First-principles data

## CsAlSiS4 (space group C2, No. 5)
r2SCAN+rVV10 results
remark: without LO-TO splitting
top zone-centre optical mode: 581 cm⁻¹

## Li4(BH4)(NH2)3 (space group I213, No. 199)
r²SCAN results
remark: without LO-TO splitting
top zone-centre optical mode: 3497 cm⁻¹

## potassium sodium aluminum fluoride KNa2Al3F12 (space group C2, No. 5)
r²SCAN results
remark: without LO-TO splitting
top zone-centre optical mode: 711 cm⁻¹

## niobium(V) oxide (space group C2, No. 5)
GGA-PBEsol results
remark: without LO-TO splitting
top zone-centre optical mode: 972 cm⁻¹
experiment: Nb2O5 (H, P2/m): highest zone-centre phonon 995 cm⁻¹ (298 K)

## NaCaHF2 (space group R-3m, No. 166)
r²SCAN results
remark: without LO-TO splitting
top zone-centre optical mode: 816 cm⁻¹

## bismuth mercury selenide Bi4HgSe7 (space group C2/m, No. 12)
r2SCAN+rVV10 results
remark: without LO-TO splitting
top zone-centre optical mode: 215 cm⁻¹

## β-lithium metatitanate
HSE results
remark: without LO-TO splitting
top zone-centre optical mode: 755 cm⁻¹

## Sn2SeI2 (space group P-3m1, No. 164)
r2SCAN+rVV10 results
remark: without LO-TO splitting
top zone-centre optical mode: 150 cm⁻¹

## La3CuGeS7 (space group P63, No. 173)
r²SCAN results
remark: without LO-TO splitting
top zone-centre optical mode: 418 cm⁻¹

## AuSiP (space group R3m)
HSE results
remark: without LO-TO splitting
top zone-centre optical mode: 559 cm⁻¹

## magnesium thallium arsenide MgTlAs (space group F-43m, No. 216)
r2SCAN+rVV10 results
remark: without LO-TO splitting
top zone-centre optical mode: 207 cm⁻¹

## lithium tin phosphide LiSnP (space group P63mc, No. 186)
r²SCAN results
remark: without LO-TO splitting
top zone-centre optical mode: 322 cm⁻¹

## copper scandium sulfide CuScS2 (space group Pnma, No. 62)
r2SCAN+rVV10 results
remark: without LO-TO splitting
top zone-centre optical mode: 403 cm⁻¹

## Na2Sr2TeS4 (space group C2/m)
r²SCAN results
remark: without LO-TO splitting
top zone-centre optical mode: 252 cm⁻¹

## stannite Cu2ZnSiTe4 (space group I-42m)
r2SCAN+rVV10 results
remark: without LO-TO splitting
top zone-centre optical mode: 352 cm⁻¹

## palladium titanium telluride Pd2TiTe2 (space group P-4m2, No. 115)
GGA-PBEsol results
remark: without LO-TO splitting
top zone-centre optical mode: 241 cm⁻¹

## MoPoTe (space group Pnma)
r²SCAN results
remark: without LO-TO splitting
top zone-centre optical mode: 278 cm⁻¹

## HgZnBe2Te4 (space group I-4)
r2SCAN+rVV10 results
remark: without LO-TO splitting
top zone-centre optical mode: 471 cm⁻¹

## lanthanum bismuth sulfide LaBi3S6 (space group P21/m, No. 11)
r2SCAN+rVV10 results
remark: without LO-TO splitting
top zone-centre optical mode: 301 cm⁻¹

## CsHgSbSe3 (space group Cmc21)
r2SCAN+rVV10 results
remark: without LO-TO splitting
top zone-centre optical mode: 216 cm⁻¹

## Na2MgSiS4 (space group Pc, No. 7)
r²SCAN results
remark: without LO-TO splitting
top zone-centre optical mode: 543 cm⁻¹

## potassium aluminum tetrafluoride (space group P4/mbm, No. 127)
r²SCAN results
remark: without LO-TO splitting
top zone-centre optical mode: 665 cm⁻¹

## silver calcium yttrium sulfide AgCa2YS4 (space group Cmmm, No. 65)
r²SCAN results
remark: without LO-TO splitting
top zone-centre optical mode: 278 cm⁻¹

## dzharkenite (iron diselenide)
r²SCAN results
remark: without LO-TO splitting
top zone-centre optical mode: 309 cm⁻¹

## lithium zinc iodide LiZnI5 (space group P1, No. 1)
r²SCAN results
remark: without LO-TO splitting
top zone-centre optical mode: 243 cm⁻¹

## Rb2SbCl5 (space group I4mm, No. 107)
r2SCAN+rVV10 results
remark: without LO-TO splitting
top zone-centre optical mode: 354 cm⁻¹

## KTaB2O6 (space group Pna21, No. 33)
r2SCAN+rVV10 results
remark: without LO-TO splitting
top zone-centre optical mode: 1528 cm⁻¹

## calcium aluminum carbide CaAl2C2 (space group P-3m1, No. 164)
GGA-PBEsol results
remark: without LO-TO splitting
top zone-centre optical mode: 593 cm⁻¹

## Sn3TeI2Br2 (space group P-3m1)
r2SCAN+rVV10 results
remark: without LO-TO splitting
top zone-centre optical mode: 155 cm⁻¹

## samarium zirconium fluoride Sm2Zr3F16 (space group P422, No. 89)
r²SCAN results
remark: without LO-TO splitting
top zone-centre optical mode: 617 cm⁻¹

## calcium beryllium carbide CaBeC (space group Pnma, No. 62)
r2SCAN+rVV10 results
remark: without LO-TO splitting
top zone-centre optical mode: 862 cm⁻¹

## gallium tin sulfide Ga4SnS4 (space group Pa-3, No. 205)
r2SCAN+rVV10 results
remark: without LO-TO splitting
top zone-centre optical mode: 366 cm⁻¹